Simulation summary

DFT-PBEsol predicts that monoclinic Mg2CdHg3O6 (space group No. 12) has an average nearest-neighbor distance at the 6-coordinate Cd site of 2.302 Å.
PET-OMat-S (machine-learned potential) predicts that orthorhombic Y8C2BiPb3 (space group No. 38) (remark: without LO-TO splitting) has a maximum zone-center phonon frequency (no LO-TO splitting) of 515 cm⁻¹.